Mg3In2S6 (R3) by r2SCAN => high-frequency dielectric constant ε_∞ (r2SCAN) 4.44
Ti8C3N2 (C2/m), pair: C N by a learned potential => minimum ΔE_swap for one atom pair (MLIP energies and geometries, no DFT relaxation) 0.01 eV, E(lowest other ordering) − E(crystal) from an ML potential (ML-relaxed cells without DFT relaxation, smallest cells only unless clearly negative in another) -5 meV/atom